First-principles data

| Crystal | Space group | Theory | Electronic dielectric constant | Index of refraction | Optical birefringence | Below-bandgap Fresnel reflectance | αel [Å³ per formula unit] |
|---|---|---|---|---|---|---|---|
| Co(C2H8N2)(C2O4) | P-1, No. 2 | HSE | 2.65 | 1.63 | 0.179 | 0.057 | 13.5 |